Calculated properties

With r²SCAN with HSE06 band edges, we obtain for a native C interstitial in antifluorite Be2C (in the growth regime where the defect forms most readily) a formation energy (EF = Eg/2) of 6.81 eV.